Calculated properties

HISS predicts that an O vacancy near the interface of amorphous SiO2 on amorphous InGaZnO4 (model 2) (4.4 Å into the amorphous SiO2 from interface 1, at a site bonded to 2 Si) (remark: one site in one model; a nearby site is lower; a lower state of another sort isn't counted; not converged with the cell's size; the same calculation in HSE06 missed its lab check) has a thermodynamic transition level ε(+2/0) relative to the valence band maximum of amorphous InGaZnO4 of 2.41 eV.
HISS gives vacant O site near the boundary between non-crystalline Al2O3 and non-crystalline InGaZnO4 (within non-crystalline Al2O3, 0.4 Å from interface no. 2) (remark: one site in one model; one charge is only metastable; includes a wider rearrangement of the stack; an unsure charge correction; a lower structure may be missing; the same calculation in HSE06 missed its lab check) a thermodynamic transition level ε(+2/+1) relative to the valence band maximum of amorphous InGaZnO4 of 4.73 eV and a thermodynamic transition level ε(+2/0) relative to the valence band maximum of amorphous InGaZnO4 of 3.90 eV.